## TmRuZn(2 1 0) (Pnma)
DFT (r2SCAN) results
surface energy: 1.41 J/m2

## RuIn32As7P24 (P1), (011) surface
DFT (r2SCAN) results
surface energy: 0.66 J/m2

## Hf₆ZrTi(21-30) (P-6m2)
DFT (r2SCAN) results
surface energy: 2.01 J/m2

## m-Ni₄B₃(1 1 -2), without spin polarization
DFT (r2SCAN) results
surface energy: 2.11 J/m2

## Mn17Fe12 (I-43m), (110) surface
DFT (r2SCAN) results
surface energy: 1.72 J/m2

## diamond-cubic Ge(1 1 0)
r2SCAN+rVV10 results
surface energy: 1.35 J/m2
measured: Ge (Fd-3m): surface energy = 1.06 J/m² ({111} implied)

## Na₄HgO₃(1 3 -1) (C2/c)
DFT (r2SCAN) results
surface energy: 0.33 J/m2

## YNi₄Ge₂(2 1 0) (P4₂/mnm), without spin polarization
DFT (r2SCAN) results
surface energy: 1.67 J/m2

## Ni₃B(1 2 0) (Pnma), without spin polarization
DFT-PBEsol results
surface energy: 2.88 J/m2

## chalcopyrite CuAlSe₂(1 0 1)
r2SCAN+rVV10 results
surface energy: 0.63 J/m2

## Ni7PdSi8 (P-1), (010) surface, no spin
DFT-PBEsol results
surface energy: 1.96 J/m2

## NiGa₂O₄(1 1 0) (Imma)
r2SCAN+U results
surface energy: 1.61 J/m2

## KSbTeO6 (P-6c2), (0001) surface
r2SCAN+rVV10 results
surface energy: 0.44 J/m2

## HfMoNi6 (Pmm2), (211) surface, no spin
DFT (r2SCAN) results
surface energy: 2.53 J/m2

## In₂AsS(0 0 1) (P4/mmm)
DFT (r2SCAN) results
surface energy: 0.43 J/m2

## chalcopyrite CdSnP2 (I-42d), (001) surface
DFT (r2SCAN) results
remark: may be polar
surface energy: 0.80 J/m2